{"formula": "(1 2 0)-oriented Cd3BeS4 surface", "sg": "Pmn21", "xc": "r2SCAN+rVV10", "specific surface energy [J m⁻²]": 0.6}